DFT results

compound; space group; method; remark; result
Y5Al2Sb2; Cmce, #64; r2SCAN+rVV10; -; "elastic constant C44 34.0 GPa; elastic constant C55 44.6 GPa; elastic constant C66 15.9 GPa"
RbTl2ZnCl5; I4/mcm, #140; r2SCAN+rVV10 shifted to the HSE06 gap; -; "threshold energy for direct absorption of 1 per micrometer 4.20 eV; calculated E_onset − Eg 0.08 eV; threshold energy for direct absorption of 10 per micrometer 4.86 eV; direct absorption coefficient at 589 nm 0.00 per μm; η_max of an ideal 0.5 μm thick solar cell (direct transitions only) 0.0 %"
Y2Pd3CuGe4; P-4m2, #115; r2SCAN; -; "occupation n_4s per Ge atom 1.4; barycentre of the filled part of the Ge 4s band referenced to the Fermi energy -9.00 eV; occupation n_4p per Ge atom 3.0; barycentre of the filled part of the Ge 4p band referenced to the Fermi energy -3.41 eV"
MnSn2F6; C2/c, #15; r2SCAN+U; -; average volume per atom 18.1 Å3/atom
C12H20CoN2O12; P-1, #2; r2SCAN+U+rVV10; -; "shortest H–O bond length 0.98 Å; shortest H–C bond length 1.08 Å; shortest C–O bond length 1.26 Å; shortest N–O bond length 1.30 Å; distance between nearest carbon atoms 1.37 Å; shortest Co–O bond length 2.05 Å"
MgMn2S4; Imma, #74; r2SCAN shifted to the HSE06 gap; -; "refractive index extrapolated to infinite wavelength 2.99; ε∞ 8.93; n at 589 nm 3.65; long-wavelength Δn 0.339; birefringence value (Δn) at λ = 589 nm 1.069; threshold energy for direct absorption of 1 per micrometer 1.14 eV"
Ti8NiAu3; P4/mmm; r2SCAN; metallic, and in good metals electrons carry most of the heat; "Pugh ratio (K/G) 2.47; longitudinal acoustic velocity 5.09 km s⁻¹; sound velocity vT (shear mode) 2.61 km s⁻¹; mean sound velocity vm 2.92 km s⁻¹; Debye temp. 343 K; theoretical minimum κL 0.89 W m-1 K-1"
Li2AgPuBr8; P-1, #2; r2SCAN+U; -; "average QTAIM atomic volume of Li 4.1 Å^3; average QTAIM atomic volume of Ag 19.1 Å^3; average QTAIM atomic volume of Pu 19.2 Å^3; average QTAIM atomic volume of Br 39.2 Å^3"